Computed values

formula  symmetry  case  theory  remark  result
GeCl3  R-3  at 2 GPa  GW (G0W0@HSE06)  doubtful: the result may owe much to the strain of another method's geometry  optical reflectance for 589 nm light 7.438 %; refractive index at a wavelength of 589 nm 1.750; refractive index at a wavelength of 193 nm 2.098; optical constant k at λ = 193 nm 0.000
Ti4N5  I4/m  +1.8% shear strain between [110] and [001]  PBEsol  -  optical reflectance for 589 nm light 40.52 %; refractive index at a wavelength of 589 nm 3.075; optical constant k at λ = 589 nm 2.018; refractive index at a wavelength of 193 nm 2.086; optical constant k at λ = 193 nm 2.076